rev-vdW-DF2 gives H adatom on Si-terminated PtSi(011) (axes b < a < c) at an F precoverage of 11.4 nm⁻² (surface cell area 1.58 nm²) (remark: the surface itself rearranges; the layer rearranges into a lower form than its reference; an adsorbed state may be short-lived; the layer has a lower arrangement that the search missed; the search may have missed a lower arrangement of the layer; may include a further rebuilding of the surface; the layer is metastable) a shortest bond from adsorbate H to surface Pt of 1.64 Å.